First-principles data

[HSE06 ΔSCF on r²SCAN+rVV10 geometries] fluorinated (-111) facet of m-HfO2 (θ_F = 18.3 nm⁻²), surface Hf atom (bonded to 5 F and 2 O, and to O of the adsorbate; 1.2 Å below the adsorbate-free surface's top heavy atom) beside adsorbed atomic O, coverage 0.76 per nm² (remark: its lab check passed, but had no case like this; the surface is metastable, as it has a lower form; a bond of the surface opens; less sure for a transition metal in a compound): E_B(Hf 4f7/2) − E_B(substrate Hf 4f7/2) = 1.60 eV